Within r²SCAN+rVV10, a free-standing (111) slab of polar orthorhombic (Pca21) HfO2 with 5 cation layers (biaxially strained by -1.5%, bare surfaces, polar axis [001]) (remark: not checked against measurements) is found to have an effective coordination number (ECN) in cation layer 1, counting from the positively polarised face of 5.8, an effective coordination number (ECN) in cation layer 2, counting from the positively polarised face of 6.7, an effective coordination number (ECN) in cation layer 3, counting from the positively polarised face of 6.6, an effective coordination number (ECN) in cation layer 4, counting from the positively polarised face of 6.7 and an effective coordination number (ECN) in cation layer 5, counting from the positively polarised face of 5.7. SiBr3Cl(ads) → SiBr2Cl(ads) + Br(ads) on Si-terminated tetragonal WSi2(112) was studied in r²SCAN+rVV10//rev-vdW-DF2 (remark: the same calculation in rev-vdW-DF2 missed its lab check), where its reaction barrier measured from the adsorbed reactant equals 0.44 eV and its energy of the activated complex relative to the reactant in the gas phase equals -0.10 eV. Within r²SCAN+rVV10, a vacuum-separated ZrO2 (101) slab containing 5 cation planes and constructed from the tetragonal structure (space group P42/nmc) (indices based on a 3.6 × 3.6 × 5.2 Å unit cell, +3% in-plane biaxial strain, no adsorbates) (remark: not checked against measurements; it may have no barrier to the lower form; only metastable) is found to have an E_surf (mean of both faces, relative to the equally strained crystal) of 1.59 J/m², an energy above the unstrained bulk P21/c phase of 579.2 meV per cation, an energy relative to the most stable structure found for this film of 12 meV per cation and an absolute difference in E_vac between the top and bottom surfaces of 0.00 eV. Within transition-state theory on optB88-vdW//r²SCAN+rVV10, the reaction Ru(tmm)(CO)3 → Ru(tmm)(CO)2* + CO* (Ru(tmm)(CO)3 = tricarbonyl(trimethylenemethane)ruthenium) at a full inhibitor layer of 1,3-dimethylimidazol-2-ylidene (bound by IMe → C5H7N2* + ½ H2; 3.4 per nm²), less one molecule per cell, on clean Cu(111) (surface cell area 1.48 nm², p = 10 Pa) (remark: not checked against measurements; the inhibitors move aside, over an unknown barrier; with estimated vibrations) is found to have an activation energy of the reaction from the adsorbed state, from the local Arrhenius slope at 250 °C of 1.44 eV, a log10 of the first-order rate constant for reaction of the adsorbed species, in s⁻¹, at 250 °C of -0.9, a log10 of the backward rate constant (s⁻¹) at 250 °C of 6.1 and a log10 of the forward rate per site in s⁻¹ at 250 °C, ignoring the reverse reaction of -8.8. Within LDA on r²SCAN+rVV10 geometries, a wurtzite AlN(0001) capacitor with short-circuited Ta(110) electrodes (8-cation-layer monodomain film, abrupt interfaces, body-centered cubic tantalum strained to match) (remark: not checked against measurements) is found to have a normal component of the electric field within the film (negative if directed against the polarisation) of 2.9 MV/cm. Within PBEsol + Boltzmann transport, 6R-CaSi2 (remark: the same calculation in r2SCAN missed its lab check) is found to have a phonon-limited electrical resistivity along a at 295 K of 20.5 uOhm cm, a ρph along the c axis at 295 K of 27.9 uOhm cm and an orientationally averaged phonon-limited resistivity at 295 K of 22.5 uOhm cm. polar Pca2₁ ZrO2 with cation-site fractions of 6.25% Y and 6.25% Nb (in-plane lattice fixed to the polar phase's (001) plane at 0% biaxial strain, most stable orientation of this phase, one Zr28Y2Nb2O64 special quasirandom structure) was studied in DFT (PBEsol) (remark: not checked against measurements), where its shortest pseudocubic lattice parameter equals 5.059 Å, its intermediate pseudocubic lattice parameter equals 5.079 Å and its longest pseudocubic lattice parameter equals 5.262 Å. Within B2GP-PLYP-D3(BJ)//ωB97X-D3(BJ), the gas-phase dissociative electron attachment e⁻ + Rh(acac)(C2H4) → Rh(C2H4)⁻ + acac (acac: acetylacetonato) (remark: not checked against measurements) is found to have a reaction threshold energy from thermochemistry at 0 K of 3.26 eV. Within DFT (r2SCAN), a Zn atom (bonded to 3 O; to 4 O without the defect; 3.63 Å from the defect) at an O vacancy holding one H (charge -1; as H on metal; the missing O was bonded to 2 In and 1 Zn; nearest metals In at 1.9 Å, Zn at 2.1 Å, In at 2.2 Å, In at 3.2 Å and Zn at 3.6 Å) in amorphous InZnO_x (In/Zn = 1/1) (remark: not checked against measurements; a learned potential made the glass; the structure isn't a minimum in HSE06; it may ionize in a larger cell; metals trap two of the electrons, and in HSE06 such forms are almost never as stable as charge +1; without the cell's charged background, about 0.2 eV higher per unit of positive charge; with the core hole its sign may differ) is found to have an initial-state Zn 1s binding energy relative to the average for zinc in the defect-free film of 0.43 eV and a Zn 1s binding energy shift without final-state effects, relative to the same atom in the absence of the defect of 0.06 eV. Li2PtGa (space group F-43m) (relaxed using the r2SCAN functional) was studied in r²SCAN with spin–orbit coupling, where its resistivity–mean free path product, constant-λ approximation equals 8.96 ×10⁻¹⁶ Ω m². Within r²SCAN on HSE06 geometries, substitutional La on the Hf site in HfZrO4 (space group Pc) (polar orthorhombic phase, Hf and Zr in alternate (001) planes, charge 0, spin 1/2, about C1 symmetry, nucleus: La with 8 O at 2.22 to 3.03 Å, part of the defect, 4.7 Å from the atom with the most spin) (remark: a lower, rearranged state exists; the defect's images may have set the spin's place; the isotropic part lacks core polarization) is found to have an isotropic HFCC for lanthanum-139 of 46.6 MHz and an anisotropic ¹³⁹La hyperfine coupling constant b (A∥ = a + 2b) of 21.5 MHz. gaseous [ZnBr2]2 (name: zinc dibromide dimer) was studied in ωB97M-V without VV10//ωB97X-D3(BJ) (remark: not checked against measurements), where its α_iso (static, electronic) equals 20.0 Å3. a substitutional fluorine impurity (F_O) in amorphous In-Ga-Zn-O of composition In:Ga:Zn = 1:3:2 (at an O site with original bond lengths of 1.82 and 1.88 Å (Ga–O) and 1.94 Å (Zn–O)) was studied in hybrid DFT (HSE06) (remark: a learned potential made the glass; not checked against measurements; one site in one model; the ion has left its site, so it's more like an interstitial near a neutral vacancy), where its (+/-) level's depth below the conduction band minimum equals -0.27 eV. Within harmonic transition-state theory on optB88-vdW//rev-vdW-DF2, the reaction Zr(N(CH3)2)2* → Zr(N(CH3)2)* + N(CH3)2* on Si-terminated ZrSi2(021) (axes c < a < b) (remark: the same calculation in rev-vdW-DF2 missed its lab check on barriers) is found to have a log10 kf(200 °C) in s⁻¹ of 3.9, a log10 kf(300 °C) in s⁻¹ of 5.6, a log10 kf(400 °C) in s⁻¹ of 6.7 and a log10 of the backward rate constant in site⁻¹ s⁻¹ at 300 °C and unit coverages of 2.2. antipolar orthorhombic (Pbca) HfO2 with La on 6.25% of the cation sites and Nb on 6.25% of the cation sites (stress-free, one quasi-random Hf28La2Nb2O64 cell) was studied in DFT (PBEsol) (remark: not checked against measurements), where its energy relative to the polar orthorhombic Pca2_1 phase equals -14.2 meV per formula unit. A surface Co atom (bonded to 7 Si, and to Si of the adsorbate; 0.5 Å below the adsorbate-free surface's top heavy atom) beside reacted SiH4 (split into SiH3 (on Co) and H (on Co and Si)) on adsorbate-free (111) surface of CoSi2 with Si/Co/Si as its top three atomic layers (surface concentration Γ = 0.91 nm⁻²) was studied in PBEsol ΔSCF on r²SCAN+rVV10 geometries (remark: its lab check passed, but had no case like this; its calibration, in a metal, may not carry over; other products may be lower), where its Co 2p3/2 core-level binding energy relative to EF (calibrated against one experimental peak) equals 778.57 eV. Within r²SCAN with HSE06 band edges, substitutional N in diamond cubic Si (atoms exchanged with reservoirs of the pure elements) (remark: not checked against measurements) is found to have a formation energy for EF in the middle of the band gap of 1.58 eV and a preferred defect charge q with the electron chemical potential at mid-gap of 0.00 e. The reaction Si-N + NH3 → Si-NH2 + H-N of one molecule with one Si-N bond in a-Si2N2O (breaking one 1.79 Å bond, chosen for its low saddle-point energy, between an attacked Si with 4 N ligands and a leaving N linking 3 Si at 93° and 156° to the bond) was studied in r²SCAN+rVV10 (remark: not checked against measurements; a learned potential made the glass), where its insertion energy of the intact molecule from the gas phase to a site beside the bond in the empty glass equals -0.41 eV. A Zn atom (neighbours O at 1.89, 1.96 and 2.00 Å; H at 1.71 Å; nearest metal Zn at 2.77 Å; 1.71 Å from the defect) at an O vacancy holding one H (charge +1; as H on metal; the missing O was bonded to 1 In and 3 Zn; nearest metals Zn at 1.9 Å, Zn at 2.0 Å, In at 2.4 Å, Zn at 2.8 Å and Zn at 3.1 Å) in amorphous InZnO_x (In/Zn = 1/5) was studied in LAK ΔSCF on r²SCAN geometries (remark: not checked against measurements; a learned potential made the glass; without the cell's charged background, about 0.2 eV higher per unit of positive charge), where its Zn 2p core-level binding energy shift relative to the Zn average in the defect-free film equals 0.28 eV. Within RPBE, Ni cluster with 2 atoms on Co(0001) (most stable flat-lying geometry) is found to have a smallest Ni-Ni separation within the cluster of 2.45 Å, a closest contact with a surface Co atom of 2.31 Å, a Bader charge transfer from the cluster to the support (positive when the cluster loses electrons) of -0.11 e, a cluster-projected net spin moment, Hirshfeld scheme of 1.8 μB and a cluster–support adhesion energy, E_adh (gas-phase cluster fixed in the adsorbed geometry as reference, positive for binding) of 4.75 eV. Within r²SCAN+rVV10, one HF molecule in porous methylated silica glass (SiCOH) containing two CH3 groups per three Si (modeled by Si27C18O45H54) (in the limiting constriction of one cell, whose centre lies 2.26 Å from the nearest atom of the undistorted network, shortest contact 2.10 Å for H···H) (remark: not checked against measurements; the glass is a bond-switching model; one of the path's saddles is unconfirmed, so the barrier may be too low; a lower path may be missing) is found to have an overall permeation barrier along the optimal minimum-energy path (MEP) through the glass, referenced to the isolated gas species of -0.28 eV, an energy barrier for diffusion along the easiest path through the glass (highest point minus lowest-energy site) of 0.23 eV and a permeation-barrier zero-point correction ΔE_ZPE of 0.03 eV. The removal of one surface atom as W(g) on initially bare W(110), after adsorbing 3.5 Cl per nm² (0.85 nm² cell) was studied in RPBE//r²SCAN+rVV10 (remark: not checked against measurements; an upper bound), where its ΔE_removal at the most favorable site found, with any ligands drawn from the surface equals 8.54 eV. the fcc Ir Σ9 (221)[1-10] symmetrical tilt grain boundary containing N (1.13 at/nm² of solute) was studied in DFT (PBEsol) (remark: the same calculation in r2SCAN missed its lab check), where its segregation energy at the most stable site, relative to the most stable site in bulk Ir (negative = bound) equals -1.39 eV. a freestanding anatase (I41/amd) TiO2 (101) slab with 4 cation layers (2×1 supercell, 2 HCl adsorbed on each surface per 39 Å² cell) was studied in r²SCAN+rVV10 (remark: not checked against measurements), where its cation interlayer distance d_1,2, counted from the surface and averaged over the two sides of the slab equals 3.525 Å and its cation interlayer distance d_2,3, counted from the surface and averaged over the two sides of the slab equals 3.529 Å.